r2SCAN+rVV10 predicts that La3CI5 (space group P-1, #2) has a V/N of 37.6 Å^3/atom.